DFT results

Formula & Symmetry & Method & Remark & Ratio of bulk modulus to shear modulus & Longitudinal sound velocity [km/s] & Transverse elastic wave velocity v$_t$ [km/s] & Mean sound speed [km/s] & θ$_D$ [K] & κ$_{ph}$,min [W m⁻¹ K⁻¹] \\
\hline
SrAg11Zn & C2/m & r2SCAN meta-GGA & metallic, and in good metals electrons carry most of the heat & 3.42 & 3.58 & 1.64 & 1.85 & 207 & 0.54 \\
CaMgB$_6$O$_8$(OH)$_6$·3H$_2$O & P2/c, monoclinic & r2SCAN meta-GGA & - & 1.67 & 6.32 & 3.65 & 4.05 & 591 & 1.8 \\
ZrTiAg$_2$Ge$_4$ & P4mm, tetragonal & r2SCAN meta-GGA & metallic, and in good metals electrons carry most of the heat & 1.91 & 5.02 & 2.79 & 3.10 & 357 & 0.88 \\
YScP & I4/mmm & r2SCAN meta-GGA & metallic, and in good metals electrons carry most of the heat & 1.46 & 6.10 & 3.65 & 4.04 & 436 & 0.98 \\